DFT results

According to r2SCAN+rVV10, a Ti atom (in Cl3Ti; bonded to 3 Cl, and to O of the surface) of the adsorbed product of the step O-H* + TiCl4 → O-TiCl3* + HCl on (OH + H)/GaAs(110) (one Ga-OH bond per top Ga, one As-H bond per top As) (0.74 nm⁻² coverage) (remark: the surface is metastable, as it has a lower form; the product may have lower forms) has an internuclear distance of the titanium-chlorine bond of 2.22 angstrom, a Ti–O bond length to the surface of 1.70 angstrom and a vertical distance above the highest heavy atom of the adsorbate-free surface of 1.6 angstrom.